Computed values

With r²SCAN, we obtain for TaW3(0 1 1) surface (space group Immm) (terminated by W over W and W and, on the other side, terminated by Ta over W) an avg. surface energy γs of 3.86 J m-2 and a mean direction-averaged surface stress (tensile positive) of 3.7 N/m. Calculations on CaCuO2(1 0 0) surface (space group P4/mmm) (terminated by CaO over CuO and, on the other side, terminated by CuO over CaO) with r²SCAN yield an avg. surface energy γs of 1.33 J m-2 and a mean direction-averaged surface stress (tensile positive) of 2.8 N/m.